Computed values

## PdTa₂O₆ (space group #65)
vdW-DF3-opt1 results
density of states within about 0.4 eV of the Fermi level: 0.403 states/eV per atom
energy relative to the P42/mnm order: 39.78 meV/atom

## WMo2Te6 (space group C2/m), +2.4% biaxial strain in the (001) plane, other dimensions held
DFT-HSE06 results
remark: doubtful: the average over energy may be far from the value at the Fermi level itself, and can even change the other way
density of states within about 0.2 eV of the Fermi level: 0.472 states/eV per atom

## In₃GaTa₄O₁₆ (space group #5)
PET-OMat-S (machine-learned potential) results
lowest optical phonon at the zone centre (negative if imaginary): 87.07 cm⁻¹

## Ag3Zn2F7 (space group I4/mmm), at 16 GPa
DFT-r2SCAN results
volume: 11.6 Å³ per atom

## SnCdZnSe3 (space group Imm2)
DFT-PBEsol results
volume: 28.7 Å³ per atom

## Pu₄LaCo₃ (space group #140)
DFT-r2SCAN results
remark: doubtful
transverse speed of sound in a polycrystal: 0.881 km/s
elastic Debye temperature: 106.7 K

## Hf₆AlGaN₂ (space group #38), -0.8% uniaxial strain parallel to [001]
DFT-PBEsol results
density of states within about 0.2 eV of the Fermi level: 0.468 states/eV per atom
energy relative to the unstrained cell: 0.607 meV/atom
uniaxial stress, positive in tension: -1.490 GPa

## Mo5Ag3 (space group C2/m)
PET-OMat-S (machine-learned potential) results
shear modulus (Hill average): 32.26 GPa
Young's modulus (Hill average): 91.26 GPa
Poisson's ratio (Hill average): 0.414
longitudinal speed of sound in a polycrystal: 4.657 km/s
transverse speed of sound in a polycrystal: 1.782 km/s
elastic Debye temperature: 236.8 K

## Cu₅Al₄ (space group #139)
DFT-PBEsol results
density of states within about 0.2 eV of the Fermi level: 0.339 states/eV per atom

## PbHg2MgTe4 (space group R3m)
DFT (LDA) results
calculated band gap: 0.53 eV

## Pt₃ZrTeSe₇ (space group #156), -1.5% uniaxial strain parallel to [11-20]
GFN1-xTB (tight binding) results
density of states within about 0.4 eV of the Fermi level: 0.517 states/eV per atom

## B₆P₃AsSb₂ (space group #156)
DFT-r2SCAN results
volume: 14.1 Å³ per atom

## Ag2Cu2Al (space group Imm2), -3% uniaxial strain along [100], other dimensions held
DFT-r2SCAN results
mean distance to the nearest neighbour: 2.619 Å
shortest distance from Al to its first shell of neighbours: 2.557 Å
longest distance from Al to its first shell of neighbours: 2.992 Å

## NaLiCuF₆ (space group #163)
DFT-PBEsol results
volume: 12.1 Å³ per atom

## V₄MnRu (space group #123)
mTASK results
density of states within about 0.2 eV of the Fermi level: 0.542 states/eV per atom

## RhCu₄Al₅ (space group #12)
DFT-r2SCAN results
bulk modulus: 137 GPa

## La₄GePTe₂ (space group #74), Imma-type order, 46% pairs of dissimilar atoms
MACE-MPA-0 (machine-learned potential) results
energy relative to the P2/m order: 3.648 meV/atom

## Ta₃Sc₂S₆ (space group #155)
PET-MAD-S 1.6 (machine-learned potential) results
remark: without LO-TO splitting
highest zone-center phonon frequency: 361 cm⁻¹

## CaMnCl6 (space group R-3)
DFT-HSE06 results
calculated band gap: 2.11 eV

## SrEu4Mg (space group P4/mmm), on the lattice of SrCa4Mg
DFT-r2SCAN results
bulk modulus: 16 GPa

## La₄PTe₂O (space group #10)
DFT-r2SCAN results
density of states within about 0.2 eV of the Fermi level: 0.442 states/eV per atom
shear modulus (Hill average): 39.27 GPa
Young's modulus (Hill average): 99.47 GPa
Poisson's ratio (Hill average): 0.267
longitudinal speed of sound in a polycrystal: 4.396 km/s
transverse speed of sound in a polycrystal: 2.480 km/s

## Ti₂CuAl₃ (space group #194), shear strain of +3.6% between the [11-20] and [0001] directions
DFT-HSE06 results
net magnetic moment: 0.31 μB per atom

## GaVO4 (space group Cmcm), -0.75% uniaxial strain along [100]
DFT-HSE06 results
calculated smallest direct gap: 4.965 eV
energy relative to the unstrained cell: 0.463 meV/atom
uniaxial stress, positive in tension: -1.629 GPa

## OsO4 (space group I-42m)
ωB97X results
calculated band gap: 9.55 eV

## Mg3Pt2Ga4 (space group C2/m)
TPSS results
remark: doubtful: it includes the strain energy of another functional's geometry
formation energy: -0.54 eV per atom

## Sc5HfN6 (space group C2/m), -1.5% uniaxial strain along [100]
DFT-r2SCAN results
density of states within about 0.4 eV of the Fermi level: 0.121 states/eV per atom
energy relative to the unstrained cell: 3.590 meV/atom
uniaxial stress, positive in tension: -6.466 GPa

## Cu₆TaVTe₈ (space group #115), biaxially strained by +3% in the (110) plane
DFT-PBEsol results
mean electron effective mass: 1.11 electron masses

## Ca₄CdSn₂ (space group #166)
DFT-r2SCAN results
density of states within about 0.2 eV of the Fermi level: 0.162 states/eV per atom

## C₃₈H₄₀Cl₆N₆O₂S₂ (space group #2), under 0.5 GPa
DD-r2SCANH results
calculated band gap: 1.21 eV

## MgVSe2 (space group C2/m)
DFT-PBEsol results
volume: 18.8 Å³ per atom

## Zr3NbAl2C2 (space group P-6m2)
DFT-r2SCAN results
calculated band gap: 0.00 eV

## HfTi₂Ga₄ (space group #71), under 4 GPa
DFT-HSE06 results
volume: 16.0 Å³ per atom